Calculated properties

Within HSE06, K5AgO2Se in P4/mmm (uniaxially strained by +2% along [001]) is found to have a mean transverse strain of -0.587 %.
Co3PdNi2 in P2/m was studied in HSE06, where its formation energy equals -0.23 eV per atom.
Within r2SCAN, CaWO4 in I4_1/a is found to have a median energy of the optical transitions of 8.809 eV.
As measured, CrSi (P213) has a formation enthalpy of -15 kcal/mol, or -0.325 eV/atom (298 K). Within HSE06, CrSi in Pm-3m (remark: doubtful: it includes the strain energy of another functional's geometry) is found to have a formation energy of 0.23 eV per atom.
YHfPt6 in Cmmm (Cmmm configuration) was studied in MACE-MPA-0 (machine-learned potential), where its volume equals 17.0 Å³ per atom.
Within r2SCAN, TaNbO5 in Pm is found to have a calculated smallest direct gap of 2.832 eV.
Within PET-OMAD-S+D3(BJ) (machine-learned potential), Ga2Al4As3Sb3 in P3m1 is found to have a formation energy of -0.13 eV per atom.
Within PBEsol, W2Ta3Ni in P4/mmm is found to have a volume of 15.7 Å³ per atom.
Within PBEsol, CrGaF6 in R-3 is found to have a largest spin moment on one atom of 2.701 μB.
InGa2Al3As6 in P3m1 (uniaxially strained by +1.6% along [11-20], zero transverse strain) was studied in AK13, where its electron effective mass equals 0.21 electron masses.
Within HSE06+D3, C4H7BrINS2 in Cc (uniaxially strained by -4.5% along [100]) is found to have a longest distance from S to its first shell of neighbours of 1.809 Å.
Ti2MnPt2CuAl2 in P-4m2 was studied in MACE-MPA-0 (machine-learned potential), where its elastic constant C44 equals 100.1 GPa, its Poisson's ratio (Hill average) equals 0.348, its longitudinal speed of sound in a polycrystal equals 4.805 km/s, its transverse speed of sound in a polycrystal equals 2.321 km/s and its elastic Debye temperature equals 320.8 K.
Within r2SCAN+D3(BJ), HfTaSnTe6 in P3m1 is found to have a volume of 30.2 Å³ per atom.
Within MACE-MPA-0 (machine-learned potential), PdSn3 in Pmmn ((001) in-plane biaxial strain of +1%, no out-of-plane cell relaxation) is found to have an energy relative to the unstrained cell of 1.694 meV/atom and a mean in-plane stress, positive in tension of 1.096 GPa.
Within MACE-MPA-0+D3(BJ) (machine-learned potential), Cu3NbO4 in I-42m is found to have a volume of 12.5 Å³ per atom.
Within SevenNet-0 (machine-learned potential), Tl2Cu2TiSe4 in C2/m is found to have a formation energy of -0.58 eV per atom.
Within HSE06, IrMn3Ag2 in Pm (-3% biaxial strain in the (001) plane, other dimensions held) (remark: doubtful) is found to have an energy relative to the unstrained cell of 22.95 meV/atom and a mean in-plane stress, positive in tension of -8.103 GPa.
Cd2Mn2SSe3 in P1 was studied in PBEsol+SOC, where its magnetic moment equals 0.00 μB per atom.
V6SnPb in Pm-3 was studied in SevenNet-0 (machine-learned potential), where its bulk modulus equals 145 GPa.
Within SCAN, Sc5Ni in C2/m (P = 8 GPa) is found to have a density of states within about 0.2 eV of the Fermi level of 1.114 states/eV per atom.
BaRhSbO6 in P-31c was studied in HSE06, where its largest spin moment on one atom equals 1.157 μB.
In the lab, MnPd2 (orthorhombic, Pnma) shows an ordered moment of 4 μB (powder, for Mn, sample with 32 at% Mn, neutron diffraction). Within WC, MnPd2 in Fmmm is found to have a density of states within about 0.4 eV of the Fermi level of 0.599 states/eV per atom and a largest spin moment on one atom of 3.614 μB.
Within optB88-vdW, Ba3ZnAs2O in P4/mmm is found to have a calculated band gap of 0.59 eV.
CO2 in Pbcn was studied in BEEF-vdW, where its calculated smallest direct gap equals 6.387 eV.